Computed values

Within rev-vdW-DF2, the Mn_n cluster (n = 3) on silylated α-cristobalite SiO$_{2}$(101) (OSiMe3 coverage 2.4 nm⁻², OH coverage 2.4 nm⁻²) (adsorption only, no surface reaction) (remark: the same calculation in r2SCAN+rVV10 missed its lab check; may include a change of the surface itself; an atom lies within the surface; rests on an intact structure that is metastable against reacting with the surface; its magnetic state differs between methods; the flat form isn't level) is found to have an energy difference between heaped or upright and flat-lying structures (former minus latter) of -0.62 eV.
Au_6 cluster on the clean RuAl(110) surface (adsorption only, no surface reaction) was studied in RPBE (remark: the same calculation in r2SCAN+rVV10 missed its lab check; a larger cell may hold a lower, longer shape), where its energy difference between heaped or upright and flat-lying structures (former minus latter) equals 0.18 eV.
Within r2SCAN+rVV10, W_4 cluster on the hydroxylated (-111) surface of monoclinic HfO$_{2}$ with 2.3 nm⁻² terminal OH and 2.3 nm⁻² bridging OH (adsorption only, no surface reaction) (remark: this method missed its lab check; rests on an intact structure that is metastable against reacting with the surface) is found to have an energy difference between heaped or upright and flat-lying structures (former minus latter) of -0.01 eV.
Within DFT (PBEsol), a 2-atom Sb cluster on clean beta-phase Si$_{3}$N$_{4}$(0001) (adsorption only, no surface reaction) (remark: the same calculation in r2SCAN+rVV10 missed its lab check; the surface is metastable, as it has a lower form) is found to have an energy difference between heaped or upright and flat-lying structures (former minus latter) of 3.17 eV.
Au_2 cluster on the clean InP(110) surface (adsorption only, no surface reaction) was studied in DFT (PBEsol) (remark: the same calculation in r2SCAN+rVV10 missed its lab check), where its energy difference between heaped or upright and flat-lying structures (former minus latter) equals 1.63 eV.
the Al_3 cluster supported on bare rutile TiO$_{2}$(110) (adsorption only, no surface reaction) was studied in DFT (PBEsol) (remark: the same calculation in r2SCAN+rVV10 missed its lab check; an atom lies within the surface; the lowest form lies wholly beneath the top layer; the two forms lie at unlike depths, so it's no preference of shape; depends on the slab's thickness), where its energy difference between heaped or upright and flat-lying structures (former minus latter) equals 2.98 eV.
Within rev-vdW-DF2, a cluster of 5 Ru atoms on the bare monoclinic WO$_{3}$(001) surface (adsorption only, no surface reaction) (remark: the same calculation in r2SCAN+rVV10 missed its lab check; an atom lies within the surface; the flat form isn't level) is found to have an energy difference between heaped or upright and flat-lying structures (former minus latter) of -1.06 eV.
6-atom In cluster on the Pt(111) surface (adsorption only, no surface reaction) was studied in r2SCAN+rVV10 (remark: this method missed its lab check; a larger cell may hold a lower, longer shape; the program warned about an electronic state), where its energy difference between heaped or upright and flat-lying structures (former minus latter) equals 1.40 eV.
W_4 cluster on the clean NiAl(110) surface (adsorption only, no surface reaction) was studied in r2SCAN+rVV10 (remark: this method missed its lab check), where its energy difference between heaped or upright and flat-lying structures (former minus latter) equals 1.67 eV.
Within r2SCAN+rVV10, 3-atom Sn cluster on the Ir(111) surface (adsorption only, no surface reaction) (remark: this method missed its lab check) is found to have an energy difference between heaped or upright and flat-lying structures (former minus latter) of 2.55 eV.
Within r2SCAN+rVV10, Re_4 cluster on the clean distorted cubic TaN(100) surface (adsorption only, no surface reaction) (remark: this method missed its lab check; rests on an intact structure that is metastable against reacting with the surface; the program warned about an electronic state; the slab's magnetism may be an artefact; a soft, vacancy-free slab, unlike the real crystal) is found to have an energy difference between heaped or upright and flat-lying structures (former minus latter) of 0.62 eV.
Within r2SCAN+rVV10, Fe5 cluster adsorbed on monolayer MoSe$_{2}$ (adsorption only, no surface reaction) (remark: this method missed its lab check; the flat form isn't level) is found to have an energy difference between heaped or upright and flat-lying structures (former minus latter) of -0.28 eV.